First-principles data

Mg occupying Ti sites at the (131) twin plane in C54 TiSi2, 2.74 at./nm² of solute, a < b < c / r2SCAN / minimum Mg–Si separation 2.54 Å / minimum Mg–Ti separation 3.06 Å / Bader partial charge on the Mg solute 1.62 e / expansion normal to the boundary relative to the clean boundary 0.09 Å